tetragonal RuO4 (ruthenium tetroxide) (I-42m, no. 121), at 6 GPa; HSE06+D3; V/N: 12.7 Å3/atom
trigonal Bi3SbTe4I4 (P3m1, no. 156); DFT-LDA; effective mass of electrons: 0.53 m_0